Simulation summary

Q: What does r2SCAN (on a learned potential's structures, which DFT didn't relax again where its forces were small, with any size correction from that potential's own relaxations) give for β-trilithium nitride (ion: Li, by: vacancy, directions: 3)?
A: The 3D Li vacancy migration barrier is 0.10 eV.

Q: What does rev-vdW-DF2 (on a learned potential's structures, which DFT didn't relax again where its forces were small, with any size correction from that potential's own relaxations) give for LiOH·H2O (space group C2/m)?
A: The 3D Li vacancy migration barrier is 0.97 eV.

Q: What does rev-vdW-DF2 (on a learned potential's structures, which DFT didn't relax again where its forces were small, with any size correction from that potential's own relaxations) give for LiLuO2 (space group #141) (ion: Li, by: vacancy, directions: 3)?
A: The 3D Li vacancy migration barrier is 0.61 eV.

Q: What does r2SCAN (on a learned potential's structures, which DFT didn't relax again where its forces were small, with any size correction from that potential's own relaxations) give for LiCl·H2O (space group P2/c) (ion: Li, by: vacancy, directions: 3)?
A: The 3D Li vacancy migration barrier is 0.31 eV.